DFT results

formula	space group	system	functional	result
orthorhombic uranium tetraaluminide	Imma, orthorhombic	-	r2SCAN	bulk elastic modulus 87 GPa
Ca2ScSbO6	P21/c	(111) surface	r2SCAN	surface energy per unit area 1.48 J m⁻²